Simulation summary

alpha-GaN, Ni in an interstitial position, charge +2, spin 1, about C3v symmetry, nucleus: Ni with 6 N at 2.08 to 2.33 Å and 6 Ga at 2.29 to 2.63 Å, part of the defect and with the most spin / r²SCAN on HSE06 geometries (remark: transition-metal guests' couplings missed their lab check; much of the isotropic part may be the PAW potential's error; the orbital term is left out, and may be large) / isotropic ⁶¹Ni hyperfine coupling a: 54.5 MHz
Si-I, Ni on a lattice site, charge -2, spin 1, about C3v symmetry, nucleus: Ni with 4 Si at 2.25 to 2.26 Å, part of the defect and with the most spin / PBEsol on HSE06 geometries (remark: transition-metal guests' couplings missed their lab check; much of the isotropic part may be the PAW potential's error; the orbital term is left out, and may be large) / isotropic ⁶¹Ni hyperfine coupling a: 3.46 MHz
monoclinic HfO2, Ni in an interstitial position, charge +3, spin 1/2, about C1 symmetry, nucleus: Ni with 4 O at 1.83 Å and 2 Hf at 2.56 to 2.61 Å, part of the defect and with the most spin / HSE06 (remark: transition-metal guests' couplings missed their lab check; much of the isotropic part may be the PAW potential's error; the orbital term is left out, and may be large) / isotropic ⁶¹Ni hyperfine coupling a: -116 MHz
bixbyite In2O3, In-site Ni, charge -1, spin 1, on the In site with 6 O at a mean 2.18 Å, about S6 symmetry, nucleus: Ni with 6 O at 2.15 Å, part of the defect and with the most spin / r²SCAN on HSE06 geometries (remark: transition-metal guests' couplings missed their lab check; much of the isotropic part may be the PAW potential's error; the orbital term is left out, and may be large) / isotropic ⁶¹Ni hyperfine coupling a: 64.1 MHz
4H-SiC (P63mc), Ni on Si's site, 4H polytype, charge 0, spin 1, on the hexagonal site of Si, about Cs symmetry, nucleus: Ni with 4 C at 1.95 to 1.97 Å, part of the defect and with the most spin / PBEsol on HSE06 geometries (remark: transition-metal guests' couplings missed their lab check; much of the isotropic part may be the PAW potential's error; the orbital term is left out, and may be large) / isotropic ⁶¹Ni hyperfine coupling a: 19.7 MHz